Calculated properties

Within r2SCAN+U, MnPdF6 (R-3, no. 148) is found to have a closest Mn–F contact distance of 1.82 Å and a closest Pd–F contact distance of 2.15 Å.